{"compound": "YAlSe3", "space_group": "Pm", "method": "r²SCAN+rVV10", "conduction-band effective mass along b [m_0]": 0.27, "me* at 8° from c [m_0]": 0.96, "mn* at 8° to the bc-plane normal [m_0]": 1.6}
{"compound": "K3Na3PbCl8", "space_group": "R-3m", "method": "r²SCAN+rVV10", "formation energy [eV atom⁻¹]": -2.04}
{"compound": "CeFe2GeO6", "space_group": "C2/m", "method": "HSE06", "computed energy band gap [eV]": 2.02}
{"compound": "La3Al3Sn2", "space_group": "Cmcm", "method": "r2SCAN", "Sn 5s PDOS per atom integrated over occupied states": 1.2, "Sn 5s-band center vs. EF (occupied states) [eV]": -7.99, "Sn 5p PDOS per atom integrated over occupied states": 2.8, "Sn 5p-band center vs. EF (occupied states) [eV]": -2.64}
{"compound": "Pa2N3Cl", "space_group": "C2/m", "method": "r²SCAN+rVV10", "conduction-band effective mass along b [m_0]": 3.7, "conduction-band effective mass along the bc-plane normal [m_0]": 4.7, "electron effective mass along c [m_0]": 27}
{"compound": "CuGa8", "space_group": "I4/mmm", "method": "r2SCAN", "absorptive part of the interband relative permittivity at 3 eV": 6.2, "absorptive part of the interband relative permittivity at 5 eV": 1.9}
{"compound": "Sc3Ag2Zn", "space_group": "P-3m1", "method": "r2SCAN", "shear modulus μ [GPa]": 38.6, "modulus of elasticity in tension [GPa]": 101, "Poisson's ratio ν": 0.31, "ρ_calc [g/cm3]": 5.91, "hydrostatic bulk modulus [GPa]": 86.7, "universal anisotropy index A^U": 1.0}
{"compound": "Pd2Pt3Cu3", "space_group": "C2/m", "method": "r2SCAN", "intensity reflection coefficient at 450 nm [%]": 62, "intensity reflection coefficient at 550 nm [%]": 66, "intensity reflection coefficient at 633 nm [%]": 68, "intensity reflection coefficient at 650 nm [%]": 69}
{"compound": "Mn2ZnN", "space_group": "R3m", "method": "r2SCAN", "net magnetic moment μ [μ_B/atom]": 0.00}
{"compound": "Ca2Ge(PO4)2·2H2O", "space_group": "P-1", "method": "r2SCAN", "principal component of the electric field gradient at the calcium site [×10²¹ V/m²]": -1.25, "EFG asymmetry (Ca)": 0.57, "absolute value of the nuclear quadrupole coupling constant of calcium [MHz]": 1.23, "Ca NQR frequency ν_NQR (highest line) [MHz]": 0.255, "principal component of the electric field gradient at the germanium site [×10²¹ V/m²]": -3.98, "EFG asymmetry (Ge)": 0.68}
{"compound": "K2Hg2IrO6", "space_group": "C2/m", "method": "r2SCAN", "abs(m_spin) on Ir (SOC) [Bohr magnetons]": 0.91}
{"compound": "Sr2NiSn6", "space_group": "P-3m1", "method": "r2SCAN", "absolute value of the nuclear quadrupole coupling constant of nickel [MHz]": 3.58, "Ni NQR frequency ν_NQR (highest line) [MHz]": 1.79, "principal component of the electric field gradient at the tin site [×10²¹ V/m²]": -9.23, "EFG asymmetry (Sn)": 0.51}